{"formula": "bare NiAl (110) substrate", "case": "Ti atom (bonded to 4 Cl, and to Ni of the surface) of intact adsorbed TiCl4, adsorption density 1.08 nm⁻²", "xc": "r²SCAN+rVV10", "bond length Ti-Cl [Å]": 2.38, "bond length Ti-Ni (to the surface) [Å]": 2.24, "height above the adsorbate-free surface's top heavy atom [Å]": 2.1}